NaMg2Si3O9H in No. 2, (001)-oriented surface by r2SCAN meta-GGA → surface energy per unit area 0.90 J/m^2
Ti10GeSb6 in P-31m, (0001) surface by r2SCAN meta-GGA → surface energy per unit area 1.19 J/m^2
half-Heusler RuZrTe, (331)-oriented surface by r2SCAN meta-GGA (remark: may be polar) → surface energy per unit area 1.57 J/m^2
Ag4In3Ga(SeO4)8 in C2/m, (31-1) surface by r2SCAN meta-GGA → surface energy per unit area 0.39 J/m^2